Computed values

| formula | space group | system | theory | remark | result |
|---|---|---|---|---|---|
| an O vacancy with added 2 H near the interface of Al2O3 on Ga-terminated GaAs(001) | - | 0.1 Å into the amorphous Al2O3 from interface 1, the upper cation-terminated (001) face of GaAs against Al2O3 | HSE06 hybrid DFT | one site in one model; includes a wider rearrangement of the stack; a lower structure may be missing; the passivant doesn't stay bonded at the defect; not checked against measurements | binding energy (positive if bound) relative to 2 separate atoms of interstitial H 5.5 Å into the amorphous Al2O3 (Fermi level at the VBM of GaAs) -0.49 eV |
| amorphous indium gallium zinc oxide with an atomic ratio of In:Ga:Zn = 3:2:1 | - | O atom (bonded to 1 In and 2 Ga; 2.90 Å from the defect) at an O vacancy (charge +2; the missing O was bonded to 1 In and 2 Ga; nearest metals Ga at 1.7 Å, In at 2.3 Å, Ga at 2.9 Å, Ga at 3.0 Å and In at 3.5 Å) | HSE06 on r2SCAN geometries | such values missed their lab check; a learned potential made the glass | nuclear quadrupole coupling constant C_Q of ¹⁷O 5.29 MHz |
| cleavage of the Si–O bond by H3PO4 in water for the Si(OSiH3)(OH)2-OSiH3 cluster model of SiO2 | - | associative attack at 1 molar etchant, with 6 more water molecules included explicitly | LC-ωPBE-D3(BJ)/SMD//B3LYP-D4 | this method missed its lab check | reactant-complex free energy at 25 °C, referenced to the free reactants 23.6 kJ mol⁻¹; ΔG of TS1 for Si-O bond formation at 25 °C with respect to the separate reactants 70.9 kJ mol⁻¹; relative free energy ΔG of the adduct IM1 at 25 °C (separated reactants taken as zero) 58.5 kJ mol⁻¹; ΔG of TS2 vs. separated reactants (H transfer, 25 °C) 66.6 kJ mol⁻¹; ΔG(separated reactants → adduct Int2) at 25 °C 63.0 kJ mol⁻¹; ΔG‡ for Si-O bond cleavage via TS3 measured from the separated reactants at 25 °C 72.4 kJ mol⁻¹ |
| amorphous Y2O3 | - | reaction Y-O + NH3 → Y-NH2 + H-O of one molecule with one Y-O bond, at one 2.21 Å bond picked as typical, with the attacked Y bonded to 6 O, and the leaving O to 4 Y at angles of 94°, 106° and 132° to the bond, in the product | r2SCAN+rVV10 | a learned potential made the glass; other bonds change too; the attacked bond doesn't fully break | Bader atomic charge Q of the attacked yttrium centre 2.19 e; q_Bader(leaving O) -1.40 e; Bader effective charge of the N atom originating from the molecule -1.49 e; partial charge (Bader) on the transferred H 0.59 e |
| cubic In2O3 | - | vacancy on In's site, -3 charge state, on the S6 indium site | PBEsol (partly with r2SCAN force constants) + T-matrix | not checked against measurements; the defect's scattering is probably a little low; a charged defect's resonance can depend on the cell's size; a lower structure may have been missed; this charge state may not be the stable one | lowest phonon scattering resonance frequency (sharp or broad) from phase-shift analysis 3.7 THz |
| gaseous RhF(CO)2 | - | name: dicarbonylfluororhodium | binary-encounter-Bethe (BEB) theory on G0W0 levels//ωB97X-D3(BJ) | not checked against measurements | total electron ionization cross section at 70 eV 12.4 Å²; total electron ionization cross section at 100 eV 12.7 Å²; total electron ionization cross section at 200 eV 11.0 Å²; total electron ionization cross section at 500 eV 6.96 Å²; total electron ionization cross section at 1000 eV 4.35 Å² |
| the first transition state in the aqueous cleavage of the W-O bond of WO2(OH)-OWO2OH (a cluster model of WO3) by HF2⁻ | - | 4 further explicit waters, etchant at 1 mol/L, a path on which the metal first binds the new group; at this point: W-F forms and H transfer | B3LYP-D4/C-PCM | - | d(W–O) for the bond to the leaving group 1.882 Å; imag. freq. (abs. value) 94 1/cm; internuclear distance of the nascent W–F bond 3.081 Å; forming bond–leaving group bond angle 70 degrees |
| 3C-SiC | - | diffusion of interstitial palladium, path: the lowest for long-range travel, charge +1 | HSE06 hybrid DFT | not checked against measurements | migration energy 1.52 eV; migration volume (positive if pressure raises the barrier) 0.7 Å³; strain derivative of the migration barrier for biaxial strain in the (001) plane (tensile positive), minimum over orientations -65 meV/%; dE_m/dε for in-plane biaxial strain, (001) plane (ε > 0 in tension, max. over orientations) 64 meV/%; minimum strain derivative of the migration barrier over orientations, uniaxial stress along [110] (tensile strain positive) -130 meV/%; max. dE_m/dε over orientations (uniaxial stress ∥ [110], tensile ε > 0) 89 meV/% |
| β-Si3N4(0001) (F: 6.0 nm⁻², NH: 6.0 nm⁻²) | - | etch step H(g) → H (on the site's own Si), with the surface's N-Si parted (the first reaction of H• near the Si-N back bond (to *NH) of (*N)2(*NH)SiF), 1.50 nm² surface cell | HSE06-D3(BJ)//r2SCAN+rVV10 with a CCSD(T) cluster correction | this method missed its lab check on barriers; a lower path may exist; another bond may react more easily; semilocal DFT tends to lower or remove radicals' barriers; the saddle may be that of another motion | forward barrier from the adsorbed state 1.85 eV; transition-state energy relative to the separated reactants 1.83 eV; back-reaction barrier 0.42 eV; overall barrier height (largest energy of any state relative to any preceding state) 1.85 eV |
| reaction CoCl2(g) + SiHCl3(g) → Co(SiCl3)Cl(g) + HCl(g) | - | - | transition-state theory with Eckart tunneling on r2SCAN-D4//ωB97X-D3(BJ) | not checked against measurements | log10 of the bimolecular rate constant in cm³/(molecule·s) at 100 °C (high-pressure limit) -28.9; log10 of the bimolecular rate constant in cm³/(molecule·s) at 200 °C (high-pressure limit) -24.8; log10 of the bimolecular rate constant in cm³/(molecule·s) at 300 °C (high-pressure limit) -22.4; log10 of the bimolecular rate constant in cm³/(molecule·s) at 400 °C (high-pressure limit) -20.8 |
| added Cr atom in a-Si3N4 | - | +2 charge state, Fermi level at the middle of the gap, averaged over supercells using the most stable site in each | HSE06 on r2SCAN geometries | not checked against measurements; a learned potential made the glass; the guest binds to a flaw of the glass in some cells; the glass settled further in some cells | E_sol vs. isolated Cr atom -2.58 eV |
| V_O near the HfO2/Ge(001) interface | - | interface 2 (bottom Ge(001) face against a-HfO2), d = 3.5 Å into the HfO2, site bonded to 3 Hf atoms | HSE06 hybrid DFT | one site in one model | net spin magnetic moment in charge state +2 0.00 Bohr magnetons; shortest Hf-Hf distance across the vacancy in charge state +2 3.82 Å |
| interstitial S at the asymmetric 52.2° grain boundary (3 -4 0)/(2 -11 10) (Σ75) in bcc Mo | - | site ranked 67 of 93 from the most stable by a learned potential, 0.67 solute atoms per nm² | r2SCAN meta-GGA | not checked against measurements | E_seg relative to the most stable site in bulk Mo (negative if bound) -0.27 eV |
| the reaction SiBrI3* → SiBrI2* + I* on Mo/Si-terminated tetragonal MoSi2(110) | - | - | optB88-vdW//rev-vdW-DF2 | not checked against measurements | reaction energy with each species adsorbed separately -0.78 eV |
| bare C54-TiSi2(001) | - | Ti atom (in C9H24N3Ti; bonded to 3 N, and to 2 Si and Ti of the surface) of reacted Ti(NEtMe)4 (split into C9H24N3Ti (on Si and Ti) and C3H8N (on Ti)), coverage 0.64 per nm² | r2SCAN+rVV10 | the thin slab distorts; the surface is metastable, as it has a lower form; other products may be lower | minimum Ti–N bond length 1.95 Å; longest Ti–N bond length 2.10 Å; shortest Ti(adsorbate)–Si(surface) bond length 2.66 Å; d_max(Ti–Si) to the surface 2.67 Å; bond length from adsorbate Ti to surface Ti 3.40 Å; z − z(top heavy atom of the adsorbate-free surface) 2.2 Å |
| amorphous indium gallium zinc oxide with an atomic ratio of In:Ga:Zn = 3:1:2 | - | O atom (neighbours Ga at 1.89 Å (which has 5 O), In at 2.14 Å (6 O), In at 2.21 Å (6 O), In at 2.37 Å (5 O)), no defects, quench #7, broadening = 1 eV, energy calibrated to expt. ZnO peak | LAK with a full core hole on r2SCAN geometries | such values missed their lab check; a learned potential made the glass | oxygen K-edge photoabsorption onset (defined by σ reaching 0.25 Mb) 531.87 eV; center of gravity of the O K-edge absorption from 528 to 548 eV 538.59 eV; photon energy of the 1st of 2 absorption maxima at the oxygen K edge 533.8 eV; energy of the 2nd of 2 peaks in the O K-edge XANES 538.8 eV |
| scission of surface-bound CH3NH2 into surface-bound CH3 and NH2 on Pt(111) | - | - | rev-vdW-DF2 | this method missed its lab check | forward barrier Ea,fwd, referenced to the adsorbed reactant 2.28 eV; ETS − E(gas-phase reactant) 0.84 eV |
| zinc oxide ZnO | - | palladium on the zinc site (PdZn), charge +1, spin 3/2, about C3v symmetry, nucleus: O with 3 Zn at 2.01 Å and 1 Pd at 2.06 Å, 2.06 Å from the atom with the most spin | HSE06 hybrid DFT | - | ¹⁷O A_iso -24.3 MHz; A_dip(¹⁷O) (A∥ = A_iso + 2A_dip) -11.6 MHz; ¹⁷O quadrupole coupling constant -3.62 MHz; EFG asymmetry parameter η 0.00; atomic spin population (Voronoi partitioning) 0.282 electrons; PAW-sphere s spin population of the atom 0.010 electrons |
| second transition state in the aqueous cleavage of the Si-O bond of Si(CH3)(OH)2-OSiH3 (a low-k organosilicate cluster model) by HF | - | 1 further explicit water, etchant at 1 mol/L, associative path; at this point: Si-O breaks and 2 H transfers | ωB97M-V/SMD//B3LYP-D4 | - | Wiberg bond index of the Si–O bond to the leaving group 0.49; q_IAO(central Si) 1.83 e; q_IAO(leaving O) -1.02 e |
| substitutional Ga on an Si site near the amorphous SiO2/amorphous InGaZnO4 interface | - | 1.8 Å deep in the a-SiO2 layer measured from interface 2, bonded to 4 O | HSE06 hybrid DFT | one site in one model; shallow levels aren't counted | q(EF = E_VBM), a-InGaZnO4 1 e; stable charge state with the Fermi level at the conduction band minimum of a-InGaZnO4 -1 e |
| zinc-blende ZnS | - | phosphorus on the sulfur site (PS), charge -1, Td symmetry, atom: the defect's P, with 4 Zn as neighbours | r2SCAN meta-GGA | - | largest eigenvalue of the on-site force-constant matrix (all other atoms held fixed) 14.2 eV/Å²; middle eigenvalue of the on-site force-constant matrix with all other atoms held fixed 14.2 eV/Å²; on-site IFC (softest axis, other atoms fixed) 14.2 eV/Å² |
| trigonal niobium nitride Nb2N | P-31m | potassium diffusion via vacancies, Nb-site species + V_Nb pair, chemical-potential range cut off by elemental precipitation or spontaneous vacancies, stability against other compounds not imposed | r2SCAN meta-GGA | this method missed its lab check; diffusion in real samples may be far faster | activation energy of diffusion with equilibrium vacancies, Nb-rich 5.88 eV; activation energy of diffusion with equilibrium vacancies, N-rich 4.31 eV |
| ordered Hf0.5Zr0.5O2 | P-1 | platinum on the hafnium site (PtHf), alloy with an ordered atomic arrangement | G₀W₀@r2SCAN + r2SCAN relaxation energies | spin-orbit coupling matters here, and is left out; less sure for a partly filled d or f shell; the carriers may be the host's own; a charge may not be stable; the host's gap may be too narrow; not converged with the cell's size; not checked against measurements | (+2/+1) level relative to the valence band maximum 0.24 eV |
| •N≡Ga3 dangling bond with an added F, near the interface of SiO2 on polar-face GaN | - | depth 1.1 Å in the GaN, N-polar (000-1) face against SiO2, interface 2 | HSE06 hybrid DFT | one site in one model; the site was built around H, so may be tight; a lower structure may be missing; the passivant doesn't stay bonded at the defect; the defect moves or rebonds away from this site; not checked against measurements | E_bind(F) w.r.t. F_i 4.9 Å into GaN, positive if bound, EF at CBM(GaN) 0.80 eV |